1. cubic CdTe [No. 216], Frank partial bounding an intrinsic stacking fault, b = 1/3⟨111⟩, ξ = ⟨110⟩, SF plane (111), best core geometry from the search, dipole configuration under periodic boundary conditions, core spacing 22 Å: DFT-r2SCAN (remark: not checked against measurements) lower end of the bond-angle range at the Te core 77 degrees, widest bond angle at the tellurium core 152 degrees, (ΔV/V$_{bulk}$)_min of the atomic Voronoi cells at the Te core -6.1 %, maximum change in atomic Voronoi volume relative to bulk at the Te core 20.3 %
2. aqueous [Sn(C2H4O2)(OH)(H2O)2]⁺, distorted seesaw, singlet, ligand bound by 1 carboxyl O, protonated at carboxyl O; ligand, in any protonation state: acetate: ωB97M-V/SMD//B3LYP-D4 with no outer waters Wiberg bond order of the Sn–O(carboxyl) bond 0.27, Sn–OH Wiberg bond index 0.58, smallest WBI between Sn and a coordinated water molecule 0.24, Sn–H₂O Wiberg bond order (highest value) 0.31
3. Cu(100) (clean surface), ordered monolayer of the phosphonic acid C8H19O3P (R-PO(OH)2 → RPO3H* + ½ H2, R = octyl): optB88-vdW on rev-vdW-DF2 geometries (remark: not checked against measurements; a small difference, which magnifies errors) ΔE$_{rxn}$ per additional molecule for a coverage change from 3.94 to 4.51 nm⁻² (exothermic if negative) -3.9 eV
4. bare (110) face of molybdenum, reaction MoO2Cl2 → MoOCl2* + O* at a full inhibitor layer of phenol (bound by phenol → C6H5O* + ½ H2; 2.6 per nm²), 1.54 nm² supercell: rev-vdW-DF2//r²SCAN+rVV10 (remark: not checked against measurements; from a constrained structure, not a true saddle) E$_{TS}$ relative to the separated reactants -0.47 eV, barrier height measured from the adsorbed state 0.15 eV, transition-state energy difference between the inhibited and uninhibited surfaces (inhibited − uninhibited, each at its best site) 4.17 eV
5. CH$_{3}$CH$_{2}$CHC_ads → CH$_{3}$CHCHC_ads + H_ads step on the Ru/Si-terminated surface of CsCl-type RuSi(110): harmonic transition-state theory on rev-vdW-DF2 (remark: this method missed its lab check on barriers) log10(k$_{f}$/s⁻¹) at 200 °C -0.3, log10(k$_{f}$/s⁻¹) at 300 °C 2.0, log10(k$_{f}$/s⁻¹) at 400 °C 3.6, log10 of the reverse rate coefficient in s⁻¹ per surface site at 300 °C, for unit coverages of the reacting species 3.5
6. RuO* on I-precovered Ru(0001), 5.9 I nm⁻², surface cell area 1.02 nm²: rev-vdW-DF2 (remark: this method missed its lab check on clean surfaces) energy of formation from Ru(s), H$_{2}$O(g) and H$_{2}$(g) 1.47 eV, ΔE$_{ads}$ relative to the clean surface (positive = weaker adsorption) 0.25 eV
7. an isolated pair of neutral F and Rb atoms, lowest electronic state found, relative to the separate atoms: scalar-relativistic MP2 (remark: not checked against measurements) interaction potential at an internuclear distance of 1 Å 49.75 eV, interaction potential at an internuclear distance of 1.1 Å 30.57 eV, interaction potential at an internuclear distance of 1.2 Å 18.95 eV, interaction potential at an internuclear distance of 1.3 Å 11.42 eV, interaction potential at an internuclear distance of 1.4 Å 6.182 eV, interaction potential at an internuclear distance of 1.5 Å 2.403 eV
8. α-cristobalite SiO$_{2}$(101) at a single-silanol coverage of 4.9 groups/nm², etch step (*O)3Si(SH) + HF(g) + H2O(g) → (*O)2SiF(SH) + *OH + H2O(g) (HF breaking the Si-O back bond, with H2O as the proton's relay), 1.63 nm² surface cell: HSE06-D3(BJ)//r²SCAN+rVV10 with a CCSD(T) cluster correction (remark: not checked against measurements) coadsorption energy E$_{coads}$ of both reactant molecules (negative = bound) -1.19 eV, reaction energy ΔE$_{r}$ (free reactants → free products) 0.54 eV, reaction energy ΔE$_{r}$ (free reactants to adsorbed products, desorption excluded) 0.06 eV
9. Si vacancy near the Si$_{4}$O$_{5}$N$_{2}$/Si(001) interface, 8.9 Å on the Si side of interface 2, site bonded to 4 Si atoms: DFT-r2SCAN (remark: one site in one model; one charge is only metastable; a nearby site is lower; a lower state of another sort isn't counted; a broken-symmetry spin state; the same calculation in HSE06 missed its lab check) +1/0 trap level above the silicon valence band edge -0.06 eV
10. reaction RhF* + H* → Rh* + HF* on Si-terminated MnP-type RhSi(011) (axes b < a < c): harmonic transition-state theory on r²SCAN+rVV10//rev-vdW-DF2 (remark: the same calculation in rev-vdW-DF2 missed its lab check on barriers; the saddle is only one stage's, and another may be higher; the barrier may be far too high, as the path may not begin at the reactant's lowest pose; the path may not begin at the reactant's pose; DFT didn't follow the whole path) log10 of the reverse rate coefficient in s⁻¹ per surface site at 300 °C, for unit coverages of the reacting species 11.0
11. otherwise H-covered GaN(0001), with one In atom in the nearest like top site that isn't bonded to the site, reaction CH3* + H* → CH4(g) (recombinative desorption) at two neighbouring top atoms (Ga-CH3 and Ga-H), H on three top atoms in four, 1.05 nm² cell: HSE06-D3(BJ)//r²SCAN+rVV10 (remark: not checked against measurements) E$_{rxn}$ to fully separated products 2.26 eV, reaction energy, final state = products on the surface before desorption 2.09 eV, energy required to desorb the gaseous product 0.18 eV
12. protolytic elimination of CH$_{3}$CHCH$_{2}$ from Co(CH$_{2}$CHCH$_{2}$)(CO)$_{3}$ + HCl to form CoCl(CO)$_{3}$ in the gas phase: r²SCAN-D4//ωB97X-D3(BJ) (remark: the same calculation in ωB97M-V missed its lab check on activation energies) activation enthalpy ΔH‡ at 298 K for the triplet pathway from isolated reactants 120.9 kJ mol⁻¹